formula & symmetry & case & theory & remark & result \\
\hline
β-Mo2N & - & +2.4% uniaxial strain along [110] & DFT (PBEsol) & doubtful: two programs disagree under PBEsol & optical extinction coefficient at a wavelength of 589 nm 3.698; optical extinction coefficient at a wavelength of 193 nm 2.533 \\
monoclinic Ba2BiSbO6 & Cm & - & HSE06 hybrid DFT & doubtful & optical extinction coefficient at a wavelength of 589 nm 0.361 \\
Ga4AlP2As3 & Imm2 & -2.4% biaxial strain in the (010) plane & r2SCAN meta-GGA & doubtful & optical extinction coefficient at a wavelength of 589 nm 0.071 \\
tetragonal Hf2VSi2 & P4/mbm & - & DFT (PBEsol) & doubtful: two programs disagree under PBEsol & optical extinction coefficient at a wavelength of 589 nm 2.875 \\
hexagonal Mn5Co & P-62m & - & DFT (PBEsol) & doubtful: two programs disagree under PBEsol & optical extinction coefficient at a wavelength of 589 nm 6.056; refractive index at 193 nm 0.906; optical extinction coefficient at a wavelength of 193 nm 2.056 \\
tetragonal In4Ga3AlSb8 & P-4m2 & - & r2SCAN0 & doubtful & optical extinction coefficient at a wavelength of 589 nm 0.313; refractive index at 193 nm 1.326 \\
Ag4C4N4Te3S & Pm & +4.5% biaxial strain in the (001) plane & TASK & doubtful & optical extinction coefficient at a wavelength of 589 nm 0.000 \\
tetragonal CdPbSeTe & P4/nmm & at 4 GPa & DFT (PBEsol) & doubtful: two programs disagree under PBEsol & optical extinction coefficient at a wavelength of 589 nm 3.420 \\